Simulation summary

compound & case & theory & remark & NQCC C_Q for ¹⁷O [MHz] \\
\hline
amorphous In-Zn oxide (In:Zn = 1:2) & O atom (bonded to 1 In and 2 Zn; 3.56 Å from the defect) at an O vacancy holding one H (charge +1; as H on metal; the missing O was bonded to 1 In and 3 Zn; nearest metals Zn at 1.7 Å, Zn at 2.0 Å, Zn at 2.3 Å, In at 2.8 Å and In at 3.1 Å) & HSE06 on r2SCAN geometries & such values missed their lab check; a learned potential made the glass; includes a lasting rearrangement of the glass & 3.03 \\